At the r2SCAN+rVV10 level, C14H10N8S2 (P-1, triclinic) shows an enthalpy of formation of 0.16 eV/atom. According to r²SCAN, Ti4SnSb (I4mm, tetragonal) has an enthalpy of formation of -0.45 eV/atom. At the r²SCAN level, La4Cu2In5 (P2/m, monoclinic) shows an enthalpy of formation of -0.45 eV/atom. At the r²SCAN level, Nb2B (I4/mcm, tetragonal) shows an enthalpy of formation of -0.50 eV/atom. At the r2SCAN+rVV10 level, LiPdBr6 (C2/m, monoclinic) shows an enthalpy of formation of -0.49 eV/atom. At the r2SCAN+rVV10 level, Tl2SmTbS4 (P2/m, monoclinic) shows an enthalpy of formation of -1.72 eV/atom. According to r2SCAN+rVV10, Cs2SrI2Cl2 (I4/mmm, tetragonal) has an enthalpy of formation of -2.26 eV/atom. At the r2SCAN+rVV10 level, C14H22 (P21/c) shows an enthalpy of formation of -0.13 eV/atom. According to r²SCAN, CaTi(PO4)2 (P-3m1) has an enthalpy of formation of -2.87 eV/atom. At the r2SCAN+rVV10 level, Y6AuBr10 (P-1, triclinic) shows an enthalpy of formation of -1.79 eV/atom. At the r²SCAN level, MnPd5Sb (P4/mmm, tetragonal) shows an enthalpy of formation of -0.43 eV/atom. According to r2SCAN+U, Pu2ClF4 (R-3m, rhombohedral) has an enthalpy of formation of -3.72 eV/atom. At the r²SCAN level, IrAuIn3 (P2, monoclinic) shows an enthalpy of formation of -0.18 eV/atom. According to r²SCAN, RhCuZnGa (F-43m, cubic) has an enthalpy of formation of -0.35 eV/atom. At the r²SCAN level, Ir2Zn (C2/m, monoclinic) shows an enthalpy of formation of -0.10 eV/atom. At the r²SCAN level, Ba6Rh2Pt (P-31m, trigonal) shows an enthalpy of formation of -0.35 eV/atom. At the r²SCAN level, Ba6Sc2Ga4O15 (P2/c, monoclinic) shows an enthalpy of formation of -2.88 eV/atom. According to r²SCAN, Li9Al4Sn5 (P-3m1, trigonal) has an enthalpy of formation of -0.20 eV/atom. At the r²SCAN level, Ca4IrGe (C2/c, monoclinic) shows an enthalpy of formation of -0.50 eV/atom. According to r2SCAN+rVV10, NaTl2ScI6 (R3, rhombohedral) has an enthalpy of formation of -1.12 eV/atom. At the r²SCAN level, Ni3Cu (P-6m2) shows an enthalpy of formation of 0.04 eV/atom. According to r²SCAN, Fr2Tl3Sb (C2/c, monoclinic) has an enthalpy of formation of -0.26 eV/atom. At the r2SCAN+rVV10 level, SrLaCuSe3 (Pnma, orthorhombic) shows an enthalpy of formation of -1.83 eV/atom. At the r2SCAN+U level, Mn4O3F5 (Imm2, orthorhombic) shows an enthalpy of formation of -2.49 eV/atom. According to r2SCAN+rVV10, Cs3Na2CeBr9 (P-3m1) has an enthalpy of formation of -1.91 eV/atom. According to r²SCAN, La3ThPa2N6 (C2/m, monoclinic) has an enthalpy of formation of -1.74 eV/atom. At the r2SCAN+rVV10 level, K2TlInI4 (P2/m, monoclinic) shows an enthalpy of formation of -1.13 eV/atom. At the r²SCAN level, Ba3Pt8Zn (R3m, rhombohedral) shows an enthalpy of formation of -0.69 eV/atom. At the r2SCAN+U level, CuCrIrO6 (Cc, monoclinic) shows an enthalpy of formation of -1.13 eV/atom. According to r²SCAN, Ca2Cu3ZnSn4 (P-4m2) has an enthalpy of formation of -0.32 eV/atom. At the r2SCAN+rVV10 level, Ba3MnThS6 (R-3c, rhombohedral) shows an enthalpy of formation of -2.22 eV/atom. At the r2SCAN+U level, Sr3MnNb2O9 (P-3m1) shows an enthalpy of formation of -3.13 eV/atom.